Computed values

Q: What does r2SCAN+U give for NiLiO2 (space group C2/m) (element: Li)?
A: The energy relative to competing phases after complete removal of lithium is 133 meV/atom.

Q: What does r²SCAN give for LiNiPO4 (space group Cmcm) (element: Li)?
A: The energy relative to competing phases after complete removal of lithium is 57 meV/atom.

Task: estimate the r2SCAN+U result for NiLiSi2O6 (space group C2/c) (element: Li).
Answer: energy relative to competing phases after complete removal of lithium 233 meV/atom

Q: What does r2SCAN+U give for Li2Co2S3O12 (space group I-4) (element: Li)?
A: The energy relative to competing phases after complete removal of lithium is 88 meV/atom.